Compound	Symmetry	Case	Theory	Result
tetragonal Hf$_3$Ge$_2$	P4/mbm, No. 127	$\mathrm{Sb_{Hf}}$ center (4-fold site), 1 in 18	r2SCAN	average DOS within approximately ±0.4 eV of the Fermi level 0.507 states/eV per atom
RuCu2Al6	P-3m1	-	r2SCAN	lattice parameter a 4.040 Å; c 10.24 Å